DFT results

Formula, System, Method, Remark, Result
amorphous InGaZnO4 quenched at 3 K/ps, "O atom (neighbours Ga at 1.82 Å (which has 4 O), Zn at 1.93 Å (5 O), In at 2.26 Å (6 O)), defect-free, quenched sample 2, rearranged to a lower-energy structure, broadened by 1 eV, energy axis aligned to the experimental ZnO peak", LAK with a full core hole on r²SCAN geometries, such values missed their lab check; a learned potential made the glass, leading-edge position of the O K-edge XAS at σ_abs = 0.25 Mb 531.92 eV; centroid energy of the O K-edge absorption spectrum between 528 and 548 eV 538.45 eV; O K-edge XANES peak energy (peak 1 of 3) 535.0 eV; O K-edge XAS peak position (peak 2 of 3) 538.3 eV; position of the 3rd of 3 oxygen K-edge X-ray absorption peaks 546.6 eV
amorphous indium gallium zinc oxide with an atomic ratio of In:Ga:Zn = 4:2:3, "O atom (neighbours Zn at 1.91 Å (which has 4 O), Zn at 2.04 Å (5 O), In at 2.12 Å (6 O)), defect-free, quenched sample 4, rearranged to a lower-energy structure, broadened by 1 eV, energy axis aligned to the experimental ZnO peak", LAK with a full core hole on r²SCAN geometries, such values missed their lab check; a learned potential made the glass, leading-edge position of the O K-edge XAS at σ_abs = 0.25 Mb 531.29 eV; centroid energy of the O K-edge absorption spectrum between 528 and 548 eV 538.47 eV; O K-edge XANES peak energy (peak 1 of 3) 533.8 eV; O K-edge XAS peak position (peak 2 of 3) 540.3 eV; position of the 3rd of 3 oxygen K-edge X-ray absorption peaks 546.7 eV
amorphous indium gallium zinc oxide with an atomic ratio of In:Ga:Zn = 2:2:1, "O atom (neighbours Ga at 1.88 Å (which has 4 O), In at 2.08 Å (4 O), In at 2.15 Å (6 O), In at 2.40 Å (6 O)), sample 3, generated by quenching, no defect introduced, smeared by 1 eV, energy axis anchored to the peak position measured for ZnO", LAK with a full core hole on r²SCAN geometries, such values missed their lab check; a learned potential made the glass, leading-edge position of the O K-edge XAS at σ_abs = 0.25 Mb 531.98 eV; centroid energy of the O K-edge absorption spectrum between 528 and 548 eV 538.62 eV; O K-edge XANES peak energy (peak 1 of 3) 533.2 eV; O K-edge XAS peak position (peak 2 of 3) 538.4 eV; position of the 3rd of 3 oxygen K-edge X-ray absorption peaks 541.0 eV
amorphous In-Zn oxide (In:Zn = 1:3), "O atom (neighbours Zn at 1.95 Å (which has 4 O), Zn at 1.98 Å (4 O), In at 2.08 Å (6 O), In at 2.08 Å (6 O)), defect-free, quenched sample 3, 1 eV broadening, energy scale calibrated to ZnO's measured peak", LAK with a full core hole on r²SCAN geometries, such values missed their lab check; a learned potential made the glass, leading-edge position of the O K-edge XAS at σ_abs = 0.25 Mb 532.23 eV; centroid energy of the O K-edge absorption spectrum between 528 and 548 eV 538.77 eV; position of the only O K-edge absorption peak 537.9 eV
amorphous indium gallium zinc oxide with an atomic ratio of In:Ga:Zn = 1:3:6, "O atom (neighbours Zn at 1.90 Å (which has 4 O), Zn at 1.91 Å (4 O), In at 2.00 Å (4 O); 3.73 Å from the defect) at an O vacancy (charge +2; the missing O was bonded to 1 Ga and 2 Zn; nearest metals Ga at 1.8 Å, Zn at 2.6 Å, Zn at 3.0 Å, Zn at 3.3 Å and Zn at 3.5 Å), spectral broadening 1 eV, measured ZnO peak used as the energy calibration standard", LAK with a full core hole on r²SCAN geometries, such values missed their lab check; a learned potential made the glass; includes a lasting rearrangement of the glass, leading-edge position of the O K-edge XAS at σ_abs = 0.25 Mb 531.25 eV; centroid energy of the O K-edge absorption spectrum between 528 and 548 eV 538.32 eV; O K-edge XANES peak energy (peak 1 of 3) 536.9 eV; O K-edge XAS peak position (peak 2 of 3) 543.6 eV; position of the 3rd of 3 oxygen K-edge X-ray absorption peaks 546.2 eV
amorphous indium gallium zinc oxide with an atomic ratio of In:Ga:Zn = 1:1:4, "O atom (neighbours Ga at 1.82 Å (which has 4 O), Zn at 1.92 Å (4 O), In at 2.19 Å (6 O)), sample 2, generated by quenching, no defect introduced, smeared by 1 eV, energy axis anchored to the peak position measured for ZnO", LAK with a full core hole on r²SCAN geometries, such values missed their lab check; a learned potential made the glass, "leading-edge position of the O K-edge XAS at σ_abs = 0.25 Mb 531.78 eV; centroid energy of the O K-edge absorption spectrum between 528 and 548 eV 538.27 eV; O K-edge XANES peak energy (peak 1 of 4) 534.5 eV; O K-edge XAS peak position (peak 2 of 4) 536.3 eV; position of the 3rd of 4 oxygen K-edge X-ray absorption peaks 538.8 eV; X-ray absorption peak energy E_p (O K edge, 4th of 4 peaks) 540.9 eV"
amorphous In-Ga-Zn oxide (In:Ga:Zn = 3:1:1), "O atom (neighbours Ga at 1.85 Å (which has 4 O), In at 2.10 Å (5 O), In at 2.19 Å (6 O)), defect-free, quenched sample 2, 1 eV broadening, energy scale calibrated to ZnO's measured peak", LAK with a full core hole on r²SCAN geometries, such values missed their lab check; a learned potential made the glass, leading-edge position of the O K-edge XAS at σ_abs = 0.25 Mb 532.03 eV; centroid energy of the O K-edge absorption spectrum between 528 and 548 eV 538.17 eV; O K-edge XANES peak energy (peak 1 of 2) 533.7 eV; O K-edge XAS peak position (peak 2 of 2) 537.5 eV
non-crystalline In2O3, "O atom (neighbours In at 2.11 Å (which has 5 O), In at 2.13 Å (6 O), In at 2.16 Å (6 O), In at 2.44 Å (5 O)), sample 4, generated by quenching, no defect introduced, smeared by 1 eV, energy axis anchored to the peak position measured for ZnO", r²SCAN with half a core hole, such values missed their lab check; a learned potential made the glass, leading-edge position of the O K-edge XAS at σ_abs = 0.25 Mb 531.48 eV; centroid energy of the O K-edge absorption spectrum between 528 and 548 eV 538.45 eV; O K-edge XANES peak energy (peak 1 of 2) 533.5 eV; O K-edge XAS peak position (peak 2 of 2) 540.1 eV